Computed values

Q: What does GGA-PBEsol give for Zr3Rh (space group Pm-3n)?
A: The volume per atom is 19.2 Å3/atom.

Q: What does GGA-PBEsol give for RaAg2Cl6 (space group Immm)?
A: The Debye temperature (elastic) is 145.7 K.

Q: What does HSE give for Heusler Fe2GaV (-1.5% equibiaxial strain in (001))?
A: The volume per atom is 11.0 Å3/atom.

Q: What does HSE06+D3(BJ) give for NbMoSSe3 (space group P3m1)?
A: The volume per atom is 19.0 Å3/atom.